Formula, Space group, Case, Theory, Remark, Result
a-In–Ga–Zn–O with cation ratio In:Ga:Zn = 4:1:1, -, "O atom (bonded to 4 In; 3.37 Å from the defect) at an O vacancy with one H 2.9 Å away (charge -1; as H on metal; the missing O was bonded to 3 In and 1 Zn; the metals nearest to the vacant site are In at 1.9 Å, In at 2.1 Å, Zn at 2.2 Å, In at 2.2 Å and In at 3.6 Å)", HSE06 on r2SCAN geometries, "such values missed their lab check; a learned potential made the glass; it may ionize in a larger cell; metals trap two of the electrons, and in HSE06 such forms are almost never as stable as charge +1", ¹⁷O quadrupole coupling C_Q (eQV_zz/h) -3.26 MHz
Nb2N, No. 162, "Pt dissolved, rich limits from the elemental reference phases or the onset of spontaneous vacancy formation, neglecting secondary compound phases", optB86b-vdW on r2SCAN geometries, the same calculation in r2SCAN missed its lab check, "activation energy for Nb-vacancy-mediated diffusion at equilibrium under Nb-rich conditions, referenced to the most stable site 5.83 eV; equilibrium E_a for Nb-vacancy-assisted diffusion from the ground-state site, N-rich 4.25 eV"
diamond-cubic Ge, Fd-3m, "S on Ge's site next to Sn on Ge's site, in its lowest form at each charge", HSE06, -, "(+1/0) charge transition level above the VBM at -1.5% hydrostatic volume change 0.486 eV; (+1/0) charge transition level above the VBM at +1.5% hydrostatic volume change 0.525 eV; (+1/0) transition level above the valence band maximum under +2% biaxial (001) in-plane strain, for the lowest-energy orientation 0.331 eV; ε(+1/0) − E_VBM for the lowest-energy orientation under [110] uniaxial stress at -1% strain 0.406 eV; ε(+1/0) − E_VBM for the lowest-energy orientation under [110] uniaxial stress at +1% strain 0.436 eV"
polar orthorhombic (Pca21) HfO2 with Y on 3.12% of the cation sites and V on 3.12% of the cation sites, -, "stress-free, one quasi-random Hf30YVO64 cell, single domain, axis 1 the long one and 3 along the polarization as counted from fluorite", LDA, not checked against measurements, elastic stiffness constant C11 317 GPa; elastic stiffness constant C22 371 GPa; elastic stiffness constant C33 360 GPa; elastic stiffness constant C23 106 GPa; elastic stiffness constant C13 77 GPa; elastic stiffness constant C12 108 GPa
ZrSiO4, I41/amd, "F on O's site next to La on Zr's site, charge -1, spin 1/2, about Cs symmetry, nucleus: La with 7 O at 2.31 to 2.48 Å and 1 F at 2.54 Å, part of the defect, 3.78 Å from the atom with the most spin", HSE06, hardly checked against measurements for such a metal; this charge is never the stable one; the isotropic part lacks core polarization, eigenvalue of the ¹³⁹La hyperfine interaction tensor with the smallest absolute value 0.17 MHz; intermediate-magnitude principal value of the ¹³⁹La hyperfine tensor -0.52 MHz; principal ¹³⁹La hyperfine coupling of largest magnitude -0.65 MHz
amorphous InGaZnO4 with 6.9 OH/nm², -, "band of the bend of OH bonded to Si (one mode per cell) at the reacting site after the step O-SiH2(NEt2)* + H2O → O-SiH2(OH)* + HNEt2 (earlier: SiH2(NEt2)2 binds at O-H and loses NEt2 as HNEt2), lateral cell size 1.2 nm²", PBEsol, "not checked against measurements; one small patch, and a learned potential made the glass; the product may have lower forms; rough, from few k-points", "infrared intensity per cell, sum of the two in-plane polarizations 110 km/mol"
"amorphous HfO2 with 2 Br substituted for each O at 0.8 per nm², from the bare surface", -, "recoil ejection of Br from the surface, Br atom 0.40 Å below the topmost atom, with 2 Br-Hf bonds to the surface, recoil along the outward surface normal, 1.19 nm² cell, 0 K", HSE06 on r2SCAN geometries, not checked against measurements; a learned potential made the glass, vertical dissociation energy for removing a neutral bromine atom at fixed geometry 5.09 eV
TiSi, No. 62, P on Si's site near Si on Ti's site, LAK + defect scattering theory, "not checked against measurements; only the initial slope, as a whole at.% may add far less", orientationally averaged specific residual resistivity (dilute limit) 73.7 μΩ cm per at.%
gas-phase dissociation PdF(hfac)⁺ → PdF + hfac⁺ (rearranged), -, hfac: hexafluoroacetylacetonato, ωB97M-V//ωB97X-D3(BJ), not checked against measurements, fragmentation energy at 0 K 2.75 eV
gaseous ZnEtPh, -, name: ethyl(phenyl)zinc, G0W0@ωB97X-D3(BJ)//ωB97X-D3(BJ), not checked against measurements, "electron binding energy of occupied level 2, numbered downward from the highest with degenerate levels taken together 9.1 eV; electron binding energy of occupied level 3, numbered downward from the highest with degenerate levels taken together 10.8 eV; electron binding energy of occupied level 4, numbered downward from the highest with degenerate levels taken together 11.9 eV; electron binding energy of occupied level 5, numbered downward from the highest with degenerate levels taken together 12.3 eV; electron binding energy of occupied level 6, numbered downward from the highest with degenerate levels taken together 12.3 eV; electron binding energy of occupied level 7, numbered downward from the highest with degenerate levels taken together 12.6 eV"
[Ta(C6H4O2)2(OH)2]− in water, -, "distorted octahedral, singlet, ligand bound by 4 phenolic O; ligand, in any protonation state: catecholate", B3LYP-D4/C-PCM with no outer waters, -, shortest bond length from Ta to the ligand's phenolic O 2.040 Å; longest bond length from Ta to the ligand's phenolic O 2.046 Å; bond length R(Ta–OH) 1.948 Å
amorphous SiO2 with 4.1 OH/nm², -, "band of the antisymmetric deformation of CH3 bonded to N (mixed with the antisymmetric deformation of CH3 bonded to C; scissor of CH2 bonded to C and N; 4 modes per cell) at the reacting site before the step (O)2Hf(NEtMe)2* + H2O → (O)2Hf(NEtMe)(OH)* + HNEtMe (earlier: Hf(NEtMe)4 binds at O-H and loses NEtMe as HNEtMe, then the grafted group loses NEtMe as HNEtMe to another O-H), lateral cell size 1.5 nm²", PBEsol, "not checked against measurements; one small patch, and a learned potential made the glass; rough, from few k-points", "infrared intensity per cell, sum of the two in-plane polarizations 29 km/mol"